First-principles data

C10H8N2O4S (P-1) by r2SCAN+rVV10 -> mean Bader charge on carbon atoms 0.27 e, mean Bader charge on hydrogen atoms 0.19 e, mean Bader charge on oxygen atoms -0.88 e, mean Bader charge on nitrogen atoms -0.55 e, mean Bader charge on sulfur atoms 0.41 e